First-principles data

compound & symmetry & case & theory & remark & result \\
\hline
the gas-phase protolysis PtF6 + CH3C(O)OH → Pt(CH3C(O)O)F5 + HF & - & - & PW6B95-D3(BJ)//ωB97X-D3(BJ) & the same calculation in ωB97M-V missed its lab check on transition metals' reaction enthalpies; strong spin-orbit coupling is left out & ΔrH(298 K) -99.4 kJ/mol \\
HfZrO4 & Pc & Ge on Hf's site, net spin 0 μB at charge 0 and 1 μB at charge -1 & HISS & one charge is never the lowest (negative U); one vibration describes it poorly; from an extrapolated curve; such values missed their lab check & dimensionless Huang–Rhys coupling constant S for the defect relaxing in charge state -1 from its charge 0 geometry 69 \\
orthorhombic YSi & Cmcm & anti-site disordering, LRO parameter 0.75, ordered = 1, random = 0 & DFT-PBEsol & the lattice partly rebuilt itself on relaxing; a cell changed shape, which a film might not allow & density 4.46 g/cm3; volume dilatation referred to a perfect lattice of as many sites (uncertain by no less than 0.5 percentage points) 3.5 % \\
orthorhombic IrSi & Pnma & antimony atom occupying a silicon lattice site (Sb_{Si}) & DFT (r2SCAN) & not checked against measurements & solution energy of Sb relative to bulk Sb and bulk Si 1.43 eV \\